First-principles data

Q: What does r2SCAN+rVV10 give for the Mg(Cd) defect in chalcopyrite cadmium tin arsenide (1 in 8) (remark: doubtful: it includes the strain energy of another functional's geometry)?
A: The substitutional energy is -0.89 eV.

Q: What does N12 give for GaB₅P₆ (P3m1)?
A: The enthalpy of formation is -0.30 eV atom⁻¹.

Task: estimate the r2SCAN meta-GGA result for the As(S) defect (site 3 of 4) in W₂MoVS₈ (Imm2) (1 in 16).
Answer: density of states within about 0.4 eV of the Fermi energy 0.414 states/eV per atom

Task: estimate the DFT (PBEsol) result for LuScO₂ (R3̄m).
Answer: volume per atom 15.6 Å³ per atom

Q: What does r2SCAN meta-GGA give for EuCa₂SnPb₃ (C2/c)?
A: The magnetic moment is 1.00 μB/atom.

Task: estimate the HSE06 hybrid DFT result for the (101̄0) facet of Y₂Ni₃Cu (P6₃/mmc) (4.4 Å film).
Answer: work function φ 3.16 eV

Task: estimate the r2SCAN meta-GGA result for the Mo(V) defect in BaHfV₂O₈ (P3̄m1) (1 in 6).
Answer: unit cell dimension a 5.656 Å, lattice constant c 7.295 Å, average distance from the impurity site to the 4 nearest atoms 1.779 Å and relative change in mean atomic volume 1.525 %

Q: What does HSE06 hybrid DFT give for the (110) facet of IrPtNi₃Al₅ (P4mm) (8.2 Å film)?
A: The calculated electronic band gap is 0.00 eV.

Q: What does OFR2 give for HfO₂ (hafnia) (Pbcn) (remark: doubtful)?
A: The directionally averaged hole effective mass (harmonic mean) is 3.743 m₀.

Q: What does r2SCAN meta-GGA give for the Cu(Ni)× defect (site 6 of 7) in CoNi₁₄Cu (Amm2) (48-atom cell)?
A: The density of states within about 0.4 eV of the Fermi energy is 1.151 states/eV per atom, the spin polarisation of the electronic states near the Fermi level is -73.60 %, the total spin moment ms of the cell is 34.19 Bohr magnetons and the largest local magnetic moment (spin contribution) is 2.026 Bohr magnetons.

Q: What does DFT-LDA give for Na substituting for Al in chalcopyrite AgAlSe2 (I-42d) (25% Na) (remark: doubtful)?
A: The total spin moment ms of the cell is 0.382 Bohr magnetons and the largest local magnetic moment (spin contribution) is 0.083 Bohr magnetons.

Q: What does r2SCAN meta-GGA give for SrMgPt₂Si₂ (P3̄m1)?
A: The calculated electronic band gap is 0.00 eV.

Q: What does DFT (PBEsol) give for Al substituting for Si in Fe2GeSi (P4/mmm) (1 in 8)?
A: The substitutional energy is -0.09 eV.

Task: estimate the HSE06 hybrid DFT result for the (11-20) surface of Hf2VCN2 (P3m1) (9.4 Å film).
Answer: calculated electronic band gap 0.00 eV

Q: What does r2SCAN meta-GGA give for the Sn(In) defect (site 2 of 2) in In₂Ga₆AsSb₇ (P1) (1 in 6) (remark: doubtful)?
A: The substitutional energy is 0.79 eV.

Task: estimate the HSE06 hybrid DFT result for the As(Se) defect in a sheet of Ga₄TeSeS₂ (1 in 4).
Answer: calculated largest gap near EF 1.438 eV, calculated highest occupied to lowest unoccupied eigenvalue gap 0.786 eV, total spin moment ms of the cell 1 Bohr magnetons and largest local magnetic moment (spin contribution) 0.261 Bohr magnetons